At the transition-state theory on r2SCAN+rVV10 level, HfCl4 adsorbed on a full inhibitor layer of hexafluoroacetylacetone (enol) (bound by Hhfac + OH* → C5HO2F6* + H2O; 2.5 per nm²), less one molecule per cell, on a-HfO2 (6.7 OH/nm²) (surface cell area 1.19 nm², p = 10 Pa) (remark: not checked against measurements; one patch of a glass that a learned potential made; the reference layer relaxed to a lower form; with estimated vibrations) shows a log10 of the equilibrium fractional coverage by the intact molecule, ignoring reactions (250 °C) of 0.0.

According to rev-vdW-DF2//r2SCAN+rVV10, the reaction CCTBA → Co2(CO)5(C6H10)* + CO* (CCTBA = dicobalt hexacarbonyl tert-butylacetylene) at a full inhibitor layer of aniline (bound by aniline → C6H6N* + ½ H2; 4.5 per nm²) on bare TiN(100) slab (1.78 nm² periodic slab model) (remark: not checked against measurements; from a constrained structure, not a true saddle) has a transition-state energy (relative to the separated reactants) of 4.90 eV, an activation barrier (from the adsorbed state) of 5.44 eV and a shift of the transition-state energy by the inhibitor (inhibited less uninhibited surface, each at its best site) of 6.29 eV.

According to transition-state theory on optB88-vdW//r2SCAN+rVV10, the reaction Mo(NtBu)2(NMe2)2 → Mo(NtBu)2(NMe2)* + NMe2* (Mo(NtBu)2(NMe2)2 = bis(tert-butylimido)bis(dimethylamido)molybdenum) at a full inhibitor layer of aniline (bound by aniline → C6H6N* + ½ H2; 2.7 per nm²) on bare (110) face of tungsten (surface cell area 1.48 nm², p = 10 Pa) (remark: not checked against measurements; with estimated vibrations) has a log10 of the rate constant of the reaction from the adsorbed state in s⁻¹ (250 °C) of -14.4.

According to optB88-vdW//r2SCAN+rVV10, the reaction RuCp2 → C10H9Ru* + H* (by C-H scission; RuCp2 = bis(cyclopentadienyl)ruthenium) on Ru(0001) precovered with one monolayer of H in threefold fcc hollows (1.01 nm² periodic slab model) (remark: not checked against measurements) has a reaction energy (from the separated reactants to the adsorbed products, with the surface annealed) of 0.63 eV.

According to transition-state theory on ωB97M-V//r2SCAN+rVV10, the reaction [C4H12NSi]* + Mo(MeCp)(CO)2(NO) → [C4H12NSi]Mo(MeCp)(CO)(NO)* + CO (Mo(MeCp)(CO)2(NO) = dicarbonyl(methylcyclopentadienyl)(nitrosyl)molybdenum) at a full inhibitor layer of bis(dimethylamino)dimethylsilane (bound by SiMe2(NMe2)2 + H* → SiC4H12N* + C2H7N; 2.1 per nm²) on a-SiO2 (4.1 OH/nm²) (surface cell area 1.45 nm², p = 10 Pa) (remark: not checked against measurements; an unconfirmed saddle; one patch of a glass that a learned potential made; the slab has a lower form; with estimated vibrations) has a log10 of the rate constant of the reaction from the adsorbed state in s⁻¹ (250 °C) of -4.5.

According to transition-state theory on r2SCAN+rVV10, the reaction [C2F3O2]* + Ru(tmm)(CO)3 → [C2F3O2]Ru(tmm)(CO)2* + CO (Ru(tmm)(CO)3 = tricarbonyl(trimethylenemethane)ruthenium) at a full inhibitor layer of CF3COOH (bound by CF3COOH → C2O2F3* + ½ H2; 6.1 per nm²), less one molecule per cell, on bare (111) face of copper (surface cell area 1.48 nm², p = 10 Pa) (remark: not checked against measurements; a higher saddle may lie on the way; no saddle was found; the products lie above the transition state; with estimated vibrations) has a log10 of the reaction probability per collision (250 °C) of -19.8.